Within MACE-MPA-0 (machine-learned potential), TaNiSi2 [Pmn21] is found to have a volume of 13.1 Å³ per atom.

Within LDA, the (110) surface plane of Heusler ZrCu$_2$Al [Fm$\bar{3}$m, #225] (t$_{film}$ = 4.4 Å) is found to have a density of states within about 0.2 eV of the Fermi level of 0.761 states/eV per atom.

Within WC, the (010) surface plane of TiNbSiGe [Cm, #8] (t$_{film}$ = 5.4 Å) is found to have a work function of 4.30 eV.

Within RPBE, the (001) surface plane of tetrarooseveltite (bismuth orthoarsenate) (t$_{film}$ = 8.9 Å) (remark: doubtful: it includes the strain energy of another functional's geometry) is found to have a surface energy of 0.26 J/m².